Co2GeSiTa2 (001) (No. 122), no spin by r²SCAN => surface energy σ 3.02 J/m^2